Computed values

tetragonal RhCo$_{6}$Pt in P4/mmm | BEEF-vdW | near-Fermi-level density of states (DOS, window half-width ≈ 0.4 eV) 1.202 states/eV per atom | spin polarization near the Fermi level -54.76 % | largest single-site spin moment (m$_{max}$) 1.751 μB
TaRh in Pmma, Zr substituting for Ta (site 1 of 2), 1 in 12 | r2SCAN+SOC | near-Fermi-level density of states (DOS, window half-width ≈ 0.4 eV) 0.808 states/eV per atom